Simulation summary

compound & space group & case & method & remark & result \\
\hline
MoNi8 & I4/mmm & (100) surface, 3.7 Å film & DFT (PBEsol) & - & net magnetic moment 0.4 μB/atom \\
Y$_{2}$Al$_{3}$Si$_{2}$ & C2/m & (0 0 1) surface, 19.3 Å film & DFT (LDA) & doubtful: it includes the strain energy of another functional's geometry & surface energy 1.6 J/m2 \\
ZrTaAlC & P6$_{3}$mc & (10$\bar{1}$0) surface, 13.7 Å film & HSE12s & - & theoretical band gap 0.0 eV \\
stannite Cu2HgSnSe4 & I-42m & Hf substituting for Sn, 1 in 4 & hybrid DFT (HSE06) & - & substitution energy -2.2 eV \\
MgCd$_{4}$S$_{2}$Te$_{3}$ & R3m & (11$\bar{2}$0) surface, 8.8 Å film & PET-OMAD-S+D3(BJ) (machine-learned potential) & - & surface energy 0.5 J/m2 \\
Ba$_{3}$As$_{2}$Bi & P$\bar{6}$2m & - & hybrid DFT (HSE06) & - & theoretical band gap 0.7 eV \\
MnHfSb2 & P-3m1 & - & PET-OMat-S (machine-learned potential) & - & volume 22 Å³/atom \\
ScSbSe & P4/nmm & - & PET-OMat-S (machine-learned potential) & without LO-TO splitting & highest zone-center phonon frequency 230 cm-1 \\